Computed values

[rev-vdW-DF2] CuC2N3 in Cmcm: ρ = 2.64 g cm⁻³, formation energy with respect to competing phases = 336 meV per atom
[r2SCAN+rVV10] ordered Hf0.5Ti0.5Se2 in P2/m: ρ = 6.34 g cm⁻³, formation energy with respect to competing phases = 15 meV per atom, E_coh per atom = 5.14 eV/atom
[r²SCAN] NaMg2F5 in Cmcm: ρ = 2.71 g cm⁻³, formation energy with respect to competing phases = 71 meV per atom, E_coh per atom = 4.67 eV/atom
[r²SCAN] GeSCl2 in Pnna: ρ = 2.36 g cm⁻³, formation energy with respect to competing phases = 7 meV per atom, E_coh per atom = 3.19 eV/atom
[r²SCAN] GdCoRu in Imma: ρ = 10.36 g cm⁻³, formation energy with respect to competing phases = -19 meV per atom, E_coh per atom = 5.22 eV/atom, electronic density of states at the Fermi level N(EF) = 0.92 per eV per atom
[r²SCAN] Hf3Co4Zn in R-3m: ρ = 11.87 g cm⁻³, formation energy with respect to competing phases = 6 meV per atom, E_coh per atom = 5.26 eV/atom, electronic density of states at the Fermi level N(EF) = 0.33 per eV per atom
[r²SCAN] Mo3P in I-42m: ρ = 9.16 g cm⁻³, formation energy with respect to competing phases = -2 meV per atom, E_coh per atom = 5.43 eV/atom, electronic density of states at the Fermi level N(EF) = 0.70 per eV per atom [experimental value: density = 9.07 g/cm³ (tetragonal)]
[r²SCAN] calcite-type AlBO3: ρ = 3.60 g cm⁻³, formation energy with respect to competing phases = 2 meV per atom, E_coh per atom = 6.62 eV/atom
[r²SCAN] Na3CuO2 in Ibam: ρ = 3.41 g cm⁻³, formation energy with respect to competing phases = 2 meV per atom, E_coh per atom = 3.38 eV/atom
[r²SCAN] FeBe5 in F-43m: ρ = 3.31 g cm⁻³, formation energy with respect to competing phases = 77 meV per atom, electronic density of states at the Fermi level N(EF) = 0.33 per eV per atom [experimental value: FeBe5 (phase not stated): density = 3.289 g/cm³ (X-ray density)]
[optB86b-vdW] Ba2N in R-3m: ρ = 4.74 g cm⁻³, formation energy with respect to competing phases = -17 meV per atom, electronic density of states at the Fermi level N(EF) = 0.77 per eV per atom
[r²SCAN] HgPb4 in I4/m: ρ = 11.46 g cm⁻³, formation energy with respect to competing phases = 7 meV per atom, E_coh per atom = 2.34 eV/atom, electronic density of states at the Fermi level N(EF) = 0.48 per eV per atom [experimental value: Hg0.2Pb0.8 (fcc solid solution, Fm-3m): density = 11.8 g/cm³ (X-ray density)]
[r2SCAN+rVV10] CaFe2O4-type BaDy2O4: ρ = 8.13 g cm⁻³, formation energy with respect to competing phases = -36 meV per atom
[r²SCAN] LaPd2Si2 in C2/c: ρ = 7.03 g cm⁻³, formation energy with respect to competing phases = 63 meV per atom, E_coh per atom = 5.19 eV/atom, electronic density of states at the Fermi level N(EF) = 0.51 per eV per atom
[r2SCAN+rVV10] Cs3Ag3P2 in R-3m: ρ = 5.30 g cm⁻³, formation energy with respect to competing phases = -41 meV per atom, E_coh per atom = 2.78 eV/atom
[r²SCAN] Ga8SbAs7 in F-43m: ρ = 5.32 g cm⁻³, formation energy with respect to competing phases = 18 meV per atom, E_coh per atom = 3.24 eV/atom
[r²SCAN] RbHI2 in I4/mcm: ρ = 3.70 g cm⁻³, formation energy with respect to competing phases = 9 meV per atom, E_coh per atom = 2.28 eV/atom
[r²SCAN] ordered YSe0.75S0.25 in I4/mmm: ρ = 5.58 g cm⁻³, formation energy with respect to competing phases = 22 meV per atom, E_coh per atom = 5.44 eV/atom, electronic density of states at the Fermi level N(EF) = 0.45 per eV per atom
[r2SCAN+D4] As2OS2 in P-1: ρ = 3.76 g cm⁻³, formation energy with respect to competing phases = 69 meV per atom
[r2SCAN+rVV10] Sc3BO6 in Cmc2_1: ρ = 4.01 g cm⁻³, formation energy with respect to competing phases = 50 meV per atom, E_coh per atom = 7.15 eV/atom
[r2SCAN+rVV10] MgHgZn2Se4 in I-42m: ρ = 5.62 g cm⁻³, formation energy with respect to competing phases = 29 meV per atom, E_coh per atom = 2.91 eV/atom
[r²SCAN] BaCrReO6 in P312: ρ = 5.95 g cm⁻³, formation energy with respect to competing phases = 39 meV per atom, E_coh per atom = 5.66 eV/atom
[r2SCAN+rVV10] ScGaO3 in P6_3cm: ρ = 5.01 g cm⁻³, formation energy with respect to competing phases = -4 meV per atom, E_coh per atom = 6.19 eV/atom
[r²SCAN] Ag4(SO4)Te in P2_13: ρ = 6.51 g cm⁻³, formation energy with respect to competing phases = -13 meV per atom, E_coh per atom = 3.56 eV/atom
[r2SCAN+rVV10] Cu2MoSe4 in I-42m: ρ = 5.51 g cm⁻³, formation energy with respect to competing phases = 37 meV per atom, E_coh per atom = 3.98 eV/atom
[r²SCAN] Nb3Cr3N in Fd-3m: ρ = 7.92 g cm⁻³, formation energy with respect to competing phases = 107 meV per atom, E_coh per atom = 5.28 eV/atom, electronic density of states at the Fermi level N(EF) = 0.69 per eV per atom
[r²SCAN] BaSc2F8 in C2/m: ρ = 4.66 g cm⁻³, formation energy with respect to competing phases = 17 meV per atom, E_coh per atom = 5.79 eV/atom
[r²SCAN] Pr3Ni4Ga2 in C2/m: ρ = 7.69 g cm⁻³, formation energy with respect to competing phases = -4 meV per atom, electronic density of states at the Fermi level N(EF) = 0.71 per eV per atom
[r2SCAN+rVV10] Ba5Bi3 in P63/mcm: ρ = 6.17 g cm⁻³, formation energy with respect to competing phases = -42 meV per atom, E_coh per atom = 3.49 eV/atom [experimental value: density = 6.31 g/cm³ (Mn5Si3 type, X-ray diffraction)]
[r²SCAN] WFeSi in F-43m: ρ = 10.64 g cm⁻³, formation energy with respect to competing phases = 95 meV per atom, E_coh per atom = 5.94 eV/atom
[r²SCAN] Li2CdGeS4 in Pmn2_1: ρ = 3.19 g cm⁻³, formation energy with respect to competing phases = -10 meV per atom, E_coh per atom = 3.48 eV/atom
[r²SCAN] PaNi3 in P6_3/mmc: ρ = 11.92 g cm⁻³, formation energy with respect to competing phases = 25 meV per atom, E_coh per atom = 5.45 eV/atom, electronic density of states at the Fermi level N(EF) = 0.39 per eV per atom